Calculations on ZrMoNi2Ge4 (space group P4mm) with r2SCAN+rVV10 yield a volume of 15.0 Å³ per atom.

Calculations on BiGaF6 (space group R-3) (+0.5% biaxial strain in the (11-20) plane) with LDA yield a computed band gap of 4.50 eV.